| crystal | symmetry | case | theory | result |
|---|---|---|---|---|
| Ag₅NiSn₂ | Pm, no. 6 | (100) plane strained biaxially by +1% | PBE | electronic density of states near the Fermi level (within about 0.2 eV) 0.381 states/eV per atom |
| ordered NiSi₀.₂₅Ge₀.₇₅ | Pmn2₁, no. 31 | - | r2SCAN | calculated electronic band gap 0.00 eV |